First-principles data

We ran ωB97M-V without VV10//ωB97X-D3(BJ) on gaseous CuMe (name: methylcopper) and found that its permanent electric dipole moment is 2.22 D.

When gaseous [GaCl2I]2 is calculated with PBE0-D3(BJ), the total dipole moment is 1.47 D, the highest occupied molecular orbital (HOMO) energy is -8.22 eV, the theoretical HOMO–LUMO gap is 5.87 eV, the vibrational zero-point energy is 19.9 kJ mol⁻¹, the standard molar entropy at 298 K is 521 J/(mol K) and the strongest infrared absorption peak, harmonic wavenumber is 278 1/cm.

When an isolated pair of neutral N and Ni atoms (lowest electronic state found, positive if the Ni end is positive) is calculated with scalar-relativistic r2SCAN, the dipole moment at a separation of 0.9 Å is -0.63 D, the dipole moment at a separation of 1 Å is 0.00 D, the dipole moment at a separation of 1.1 Å is 0.75 D, the dipole moment at a separation of 1.2 Å is 1.48 D, the dipole moment at a separation of 1.3 Å is 2.14 D and the dipole moment at a separation of 1.4 Å is 2.69 D.

When gaseous Ge(iPrCp)2 is calculated with PBE0-D3(BJ), the total dipole moment is 0.57 D, the highest occupied molecular orbital (HOMO) energy is -5.94 eV, the theoretical HOMO–LUMO gap is 5.52 eV, the vibrational zero-point energy is 881.0 kJ mol⁻¹, the standard molar entropy at 298 K is 574 J/(mol K) and the strongest infrared absorption peak, harmonic wavenumber is 804 1/cm.

We ran PBE0-D3(BJ) on gaseous TiCl4(NCMe) (NCMe: acetonitrile) and found that its total dipole moment is 8.23 D, its highest occupied molecular orbital (HOMO) energy is -8.47 eV, its theoretical HOMO–LUMO gap is 5.31 eV, its vibrational zero-point energy is 138.7 kJ mol⁻¹, its standard molar entropy at 298 K is 457 J/(mol K) and its strongest infrared absorption peak, harmonic wavenumber is 474 1/cm.

We ran ωB97M-V without VV10//ωB97X-D3(BJ) on gaseous Rh(iPr-amd) (name: (N,N'-diisopropylacetamidinato)rhodium) (remark: a ground state's spin is unsure; spin-contaminated) and found that its permanent electric dipole moment is 1.35 D.

We ran PBE0-D3(BJ) on gaseous NiI (remark: spin-orbit coupling is treated only roughly) and found that its total dipole moment is 4.32 D, its highest occupied molecular orbital (HOMO) energy is -6.65 eV, its theoretical HOMO–LUMO gap is 3.74 eV, its vibrational zero-point energy is 1.6 kJ mol⁻¹, its standard molar entropy at 298 K is 261 J/(mol K) and its strongest infrared absorption peak, harmonic wavenumber is 274 1/cm.

When the carbon–xenon neutral-atom pair in isolation (μ < 0 if Xe is δ−, lowest-energy electronic solution found) is calculated with scalar-relativistic r2SCAN, the dipole moment at a separation of 1 Å is 2.19 D, the dipole moment at a separation of 1.1 Å is 3.06 D, the dipole moment at a separation of 1.2 Å is 3.63 D, the dipole moment at a separation of 1.3 Å is 3.99 D, the dipole moment at a separation of 1.4 Å is 4.19 D and the dipole moment at a separation of 1.5 Å is 4.24 D.

We ran ωB97M-V without VV10//ωB97X-D3(BJ) on gaseous TMDSO (name: 1,1,3,3-tetramethyldisiloxane) and found that its permanent electric dipole moment is 0.89 D and its mean static electronic polarisability is 15.5 Å^3.

When gaseous Ni(PF3)3 is calculated with PBE0-D3(BJ), the total dipole moment is 0.10 D, the highest occupied molecular orbital (HOMO) energy is -7.69 eV, the theoretical HOMO–LUMO gap is 4.84 eV, the vibrational zero-point energy is 82.3 kJ mol⁻¹, the standard molar entropy at 298 K is 566 J/(mol K) and the strongest infrared absorption peak, harmonic wavenumber is 888 1/cm.

When gaseous RhH(SiHCl2)Cl(PF3) is calculated with ωB97X-D3(BJ), the magnitude of the dipole moment is 2.74 D.

When gaseous Si(CH3)3(NHNH2) is calculated with ωB97X-D3(BJ), the magnitude of the dipole moment is 1.66 D.

When gaseous SiH3SiH2Cl is calculated with ωB97X-D3(BJ), the magnitude of the dipole moment is 1.44 D.

We ran scalar-relativistic r2SCAN on the vanadium–lead neutral-atom pair in isolation (μ < 0 if Pb is δ−, lowest-energy electronic solution found) and found that its dipole moment at a separation of 0.7 Å is -2.63 D, its dipole moment at a separation of 0.8 Å is -2.26 D, its dipole moment at a separation of 0.9 Å is -2.43 D, its dipole moment at a separation of 1 Å is -3.04 D, its dipole moment at a separation of 1.1 Å is -5.51 D and its dipole moment at a separation of 1.2 Å is -5.53 D.

We ran scalar-relativistic r2SCAN on the vanadium–chromium neutral-atom pair in isolation (μ < 0 if Cr is δ−, lowest-energy electronic solution found) and found that its dipole moment at a separation of 0.2 Å is 0.34 D, its dipole moment at a separation of 0.25 Å is -0.59 D, its dipole moment at a separation of 0.3 Å is -0.66 D, its dipole moment at a separation of 0.35 Å is 0.11 D, its dipole moment at a separation of 0.4 Å is 0.08 D and its dipole moment at a separation of 0.45 Å is 0.17 D.

When gaseous [Sc(OEt)3]2 is calculated with PBE0-D3(BJ), the total dipole moment is 0.01 D, the highest occupied molecular orbital (HOMO) energy is -7.08 eV, the theoretical HOMO–LUMO gap is 6.43 eV, the vibrational zero-point energy is 1105.8 kJ mol⁻¹, the standard molar entropy at 298 K is 832 J/(mol K) and the strongest infrared absorption peak, harmonic wavenumber is 1211 1/cm.